Computed values

a near-interface N–H complex (N on the Ge site) in GeO₂/Ge(001) (4.0 angstroms inside the germanium from interface 1) was studied in r²SCAN (remark: one site in one model; not checked against measurements), where its binding energy (positive if bound) relative to interstitial H 6.3 Å into the Ge (Fermi level at the VBM of Ge) equals 2.08 eV, its binding energy (positive if bound) relative to interstitial H 6.3 Å into the Ge (Fermi level at mid-gap of Ge) equals 2.08 eV and its binding energy (positive if bound) relative to interstitial H 6.3 Å into the Ge (Fermi level at the CBM of Ge) equals 1.88 eV.